Simulation summary

When tetragonal In4Cl3Br [No. 123] is calculated with revPBE, the theoretical band gap Eg is 0.91 eV. We ran GFN1-xTB (tight binding) on monoclinic GeSi2N4 [No. 6] (-1.5% isotropic strain within the (010) plane) and found that its mh* (harmonic average over directions) is 1.909 m0, its energy difference ΔE with respect to the unstrained lattice is 6.060 meV atom⁻¹ and its mean in-plane stress σ∥ (positive = tensile) is -5.594 GPa.